Q: What does SevenNet-l3i5 (machine-learned potential) give for In2GaNAs2 (No. 156)?
A: The volume is 23.0 Å³ per atom.

Q: What does r2SCAN+SOC give for Ti3WRu4 (No. 47)?
A: The volume is 14.5 Å³ per atom.

Task: estimate the rVV10 result for Cu2Ga2S5 (No. 164).
Answer: volume 19.2 Å³ per atom

Task: estimate the r²SCAN result for YPdAg4 (No. 216).
Answer: volume 18.8 Å³ per atom